Mo at the bcc W Σ9 (114)[1-10] symmetric tilt GB, one solute atom per 0.85 nm²; DFT (r2SCAN) (remark: not checked against measurements); solute segregation energy at the fracture surface, lowest-energy site of both surfaces, relative to a substitutional site in bulk W (negative means attraction to the surface): -0.53 eV